Mg on W's site in amorphous W2N (mean over sites) was studied in RPBE on r²SCAN geometries (remark: not checked against measurements; a learned potential made the glass; only 2 sites gave a value; sites were chosen for an easy hop of the host's atom), where its vacancy binding energy, E_b, with a neighbouring W vacancy (positive if attractive) equals 0.14 eV, its vacancy-mediated migration barrier into an adjacent W vacancy equals 0.65 eV and its ΔQ relative to W self-diffusion (ΔE_m − E_b, vacancy mechanism, E_b > 0 for attraction) equals -1.63 eV.

Within DFT-r2SCAN, substitutional rhenium on an tungsten site in a-WN (mean value over the sites sampled) (remark: not checked against measurements; a learned potential made the glass; some hops don't start from their lowest state; sites were chosen for an easy hop of the host's atom) is found to have a vacancy binding energy, E_b, with a neighbouring W vacancy (positive if attractive) of -0.03 eV, a vacancy-mediated migration barrier into an adjacent W vacancy of 1.24 eV and a ΔQ relative to W self-diffusion (ΔE_m − E_b, vacancy mechanism, E_b > 0 for attraction) of 0.01 eV.